Simulation summary

Task: estimate the HSE06 on r²SCAN geometries result for an O atom (neighbours Ga at 1.83 Å (which has 4 O), Zn at 2.02 Å (4 O), In at 2.08 Å (5 O); 2.63 Å from the defect) at interstitial H (charge -1; as H on metal; nearest metals Ga at 1.5 Å, Ga at 2.8 Å, Zn at 3.0 Å, Ga at 3.1 Å and Zn at 3.7 Å) in InGaZnO4 (amorphous, low density, 5.24 g/cm³) (remark: such values missed their lab check; a learned potential made the glass; usually not the lowest form at this charge).
Answer: quadrupole coupling C_Q of ¹⁷O 4.20 MHz and field-gradient asymmetry η 0.73